Computed values

At the HSE06 hybrid DFT level, Sr6Ga2O (space group Fm-3m, No. 225) (remark: without LO-TO splitting) shows a top zone-centre optical mode of 266 cm-1.